First-principles data

Task: estimate the optB88-vdW result for a neutral Ta vacancy defect (site 2 of 2) in ordered HfTaSe3.5Te0.5 (space group Pm, #6) (relative to the pure elements, supercell of 24 atoms) (remark: doubtful: it includes the strain energy of another functional's geometry).
Answer: E_form 2.79 eV

Q: What does r2SCAN+rVV10 give for a LaCoPdP2(110) slab (space group P4/nmm, #129) (film thickness 4.1 Å)?
A: The WF is 3.42 eV.

Task: estimate the mBEEF result for an YbCdSn(10-10) slab (space group P-62m, #189) (film thickness 19.4 Å).
Answer: WF 3.65 eV

Task: estimate the r2SCAN result for a neutral Co vacancy defect (site 2 of 4) in Sc3ZrCo8 (space group R3m, #160) (relative to the pure elements, supercell of 36 atoms).
Answer: E_form 1.85 eV

Task: estimate the WC result for VCrRuGa (space group F-43m, #216) (remark: doubtful).
Answer: DOS within ~0.2 eV of E_F 0.679 states/eV per atom, mean magnitude of the group velocity on the Fermi surface 2.266 10⁵ m/s, spin polarization near the Fermi level -88.25 % and maximum atom-resolved spin moment 2.340 Bohr magnetons

Task: estimate the HSE06 result for a neutral Br vacancy (next to 8 Br, 2 La, 1 Na and 1 Sr) in NaSrLaBr6 (space group P3) (27-atom cell, from the pure elements).
Answer: E_form 3.64 eV

Q: What does PBEsol give for Ir2Ni8Zn (space group C2/m, #12)?
A: The DOS within ~0.4 eV of E_F is 1.518 states/eV per atom, the arithmetic mean of the Voigt and Reuss shear moduli is 105.4 GPa, the Young's modulus (Voigt–Reuss–Hill average) is 276.5 GPa, the isotropic Poisson ratio (VRH) is 0.312, the polycrystalline longitudinal sound velocity is 5.592 km s⁻¹ and the transverse sound velocity v_t of the polycrystalline aggregate is 2.925 km s⁻¹.

Task: estimate the SCAN+rVV10 result for In incorporated on the Sn sublattice (site 2 of 8) in Sn8Si7C (space group Cm, #8) (sublattice concentration 1/24) (remark: doubtful: it includes the strain energy of another functional's geometry).
Answer: substitution energy E_sub 0.21 eV